Calculated properties

r2SCAN on HSE06 geometries run on 4H-SiC (space group P63mc, #186), complex formed by sulfur at the carbon position and vanadium at the silicon position, 4H polytype, charge +2, spin 1/2, on the quasi-cubic site of C and the quasi-cubic site of Si, about Cs symmetry, nucleus: Si with 4 C at 1.86 to 1.90 Å, 3.23 Å from the atom with the most spin, mean of 2 alike (remark: the isotropic part lacks core polarization) finished: isotropic ²⁹Si hyperfine parameter A_iso = -7.65 MHz, ²⁹Si anisotropic HFCC A_aniso (A∥ = A_iso + 2A_aniso) = -0.78 MHz
hybrid DFT (HSE06) run on Si2N2O (space group Cmc21, #36), complex formed by boron at the silicon position and fluorine at the oxygen position (BSi–FO), charge -1, spin 1/2, about C1 symmetry, nucleus: Si with 1 F at 1.69 Å and 3 N at 1.79 to 1.91 Å, with the most spin (remark: this charge is never the stable one; the isotropic part lacks core polarization) finished: isotropic ²⁹Si hyperfine parameter A_iso = -1017 MHz, ²⁹Si anisotropic HFCC A_aniso (A∥ = A_iso + 2A_aniso) = -44.6 MHz